Computed values

Ag3Se2Te4Tl3 (space group C2/m) | GGA-PBEsol | N(E) within ~0.4 eV of E_F: 0.579 states/eV per atom | G_VRH: 19.31 GPa | Young's modulus (Voigt–Reuss–Hill average): 51.78 GPa | highest Γ-point phonon frequency of the simulation cell: 144.1 cm^-1 | energy of mixing ΔE_mix (reference states: AgTlSe2 and AgTlTe2, both in space group R-3m): 4.427 meV per atom | Poisson's ratio (Hill): 0.341
IrMgZn (space group Amm2) | PET-MAD-S 1.6 (machine-learned potential) | bulk modulus K: 126 GPa